Task: estimate the r2SCAN shifted to the HSE06 gap result for Ag2Be2F7 in C2/m, #12.
Answer: refractive index at 589 nm 1.13

Task: estimate the r2SCAN result for BaAgSF in P4/nmm, #129.
Answer: hole-polaron mass m_pol 4.3 mₑ

Task: estimate the DD-RSH-CAM result for a Se vacancy in rhombohedral silver bismuth selenide (remark: further charges may be stable).
Answer: E(2+/0) - E_VBM 0.43 eV and E_CBM - E(2+/0) 0.25 eV

Task: estimate the HSE06 result for K6CdF12 in R-3, #148.
Answer: calculated bandgap 0.59 eV

Task: estimate the r2SCAN+U result for Y2CoFeO6 in C2/m, #12.
Answer: hole eff. mass (b direction) 0.64 mₑ, effective mass of holes at 4° to the c-axis 0.74 mₑ and hole effective mass at 4° from the normal to the bc plane 16 mₑ

Q: What does r2SCAN+SOC give for Co5Pt in Cmmm, #65?
A: The Pt orbital magnetic moment (spin quantization axis along a) is 0.099 Bohr magnetons and the local orbital moment on Pt for spin quantisation along the c axis is 0.099 Bohr magnetons.

Q: What does r2SCAN+rVV10 with HSE06 band edges give for SiGe(110) with a SrMg2Bi2(10-11) overlayer (remark: this method missed its lab check)?
A: The valence band offset Ev(SrMg2Bi2) − Ev(SiGe) is 0.38 eV.

Task: estimate the HSE06+SOC result for ZrCoBi in F-43m.
Answer: σ/τ (undoped, 600 K) 7.3e-05 ×10¹⁸ per Ω m s and σ/τ (undoped, 900 K) 0.0078 ×10¹⁸ per Ω m s